First-principles data

## C4A3 (Ca$_4$Al$_6$O$_{13}$) [No. 217]
DFT (r2SCAN) results
lattice constant a: 8.809 Å
measured: a = 8.86 Å (sodalite type, single crystal, X-ray diffraction)

## Hf$_4$TaMo$_3$Ge$_4$ [No. 6]
DFT (r2SCAN) results
density: 11.81 g/cm³
mean distance to the nearest neighbour: 2.635 Å
lattice constant a: 6.980 Å
lattice constant b: 3.547 Å
lattice constant c: 8.369 Å
β of the conventional cell: 90.25 °

## Hf$_2$ZrTiS$_8$ [No. 6], ultrathin sheet, 2 layers
HSE06+D3 results
mean distance to the nearest neighbour: 2.486 Å
height between the outermost atoms: 8.940 Å
mean spacing of the layers: 5.990 Å

## Co3NiO8 [R-3m], neutral O vacancy (next to 2 Co and 1 Ni), 24-atom cell, from the pure elements
DFT-LDA results
remark: doubtful: it includes the strain energy of another functional's geometry
formation energy: 2.63 eV

## (11$\bar{2}$0) InAl$_2$BAs$_4$ surface [No. 160], 3.9 Å film
HSE12 results
ionization potential: 5.88 eV

## Ag4Cu [P4/mmm]
BEEF-vdW results
density of states within about 0.4 eV of the Fermi level: 0.285 states/eV per atom

## (0001) TiZn$_6$ surface [No. 166], 13.8 Å film
hybrid DFT (HSE06) results
work function: 3.77 eV

## Ag4Hg2Sn2SeS7 [P1]
DFT (r2SCAN) results
hole mass (harmonic mean over directions): 0.212 m_e
energy of mixing from Ag2HgSnSe4 and Ag2HgSnS4 in the Pmn21 structure: -0.493 meV/atom